DFT results

Q: What does r2SCAN+rVV10 give for (dimethylamino)dimethyl(3,3,3-trifluoropropyl)silane adsorbed on amorphous SiO$_2$ surface with an OH density of 4.1 nm⁻² (slab cell with a surface area of 1.45 nm²) (remark: not checked against measurements; one patch of a glass that a learned potential made; the slab has a lower form)?
A: The molecular ΔE$_{ads}$ (negative for binding) is -1.16 eV.

Q: What does optB88-vdW//r2SCAN+rVV10 give for HfCl4 adsorbed on a full inhibitor layer of thiophene (bound by thiophene → C4H4S*; 2.5 per nm²) on pristine Ru(0001) (slab cell with a surface area of 1.57 nm²) (remark: not checked against measurements)?
A: The molecular ΔE$_{ads}$ (negative for binding) is -0.96 eV.

Q: What does rev-vdW-DF2//r2SCAN+rVV10 give for tricarbonyl(cycloheptatriene)molybdenum adsorbed on a full inhibitor layer of butanal (bound by butanal → C4H7O* + ½ H2; 5.9 per nm²) on pristine Mo(110) (slab cell with a surface area of 1.54 nm²) (remark: not checked against measurements)?
A: The molecular ΔE$_{ads}$ (negative for binding) is -0.46 eV.

Q: What does rev-vdW-DF2//r2SCAN+rVV10 give for tetrakis(dimethylamido)hafnium adsorbed on a full inhibitor layer of benzotriazole (bound by benzotriazole → C6H5N3*; 2.0 per nm²), less one molecule per cell, on pristine W(110) (slab cell with a surface area of 1.48 nm²) (remark: not checked against measurements)?
A: The molecular ΔE$_{ads}$ (negative for binding) is -1.83 eV.

Task: estimate the HSE06-D3(BJ)//r2SCAN+rVV10 result for tetrakis(dimethylamido)hafnium adsorbed on a full inhibitor layer of acetylacetone (enol) (bound by Hacac + OH* → C5H7O2* + H2O; 3.3 per nm²), less one molecule per cell, on amorphous HfO2 with 6.7 OH per nm² (1.19 nm² cell) (remark: not checked against measurements; one patch of a glass that a learned potential made).
Answer: molecular ΔE$_{ads}$ (negative for binding) -0.82 eV

Task: estimate the optB88-vdW//r2SCAN+rVV10 result for HfCl4 adsorbed on a full inhibitor layer of pivalic acid (bound by tBuCOOH + NH2* → C5H9O2* + NH3; 3.4 per nm²), less one molecule per cell, on non-crystalline Si$_3$N$_4$ with 4.3 surface NH$_2$ and 4.3 surface NH per square nanometer (slab cell with a surface area of 1.16 nm²) (remark: not checked against measurements; one patch of a glass that a learned potential made; the slab has a lower form).
Answer: molecular ΔE$_{ads}$ (negative for binding) -1.34 eV

Task: estimate the r2SCAN+rVV10 result for phenylphosphonic acid adsorbed on amorphous Al$_2$O$_3$ surface with an OH density of 7.2 nm⁻² (slab cell with a surface area of 1.11 nm²) (remark: not checked against measurements; includes a surface proton's move; one patch of a glass that a learned potential made; the slab has a lower form).
Answer: molecular ΔE$_{ads}$ (negative for binding) -2.56 eV